- amorphous-phase InGaZnO4, Ga atom (bonded to 4 O; 3.45 Å from the defect) at an O vacancy (charge 0; the missing O was bonded to 1 In, 1 Ga and 1 Zn; nearest metals Ga at 1.8 Å, In at 2.1 Å, Zn at 2.4 Å, Ga at 2.8 Å and Ga at 3.2 Å): r²SCAN (remark: such values missed their lab check; a learned potential made the glass; it may ionize in a larger cell) quadrupole coupling C_Q of ⁷¹Ga 17.6 MHz, field-gradient asymmetry η 0.74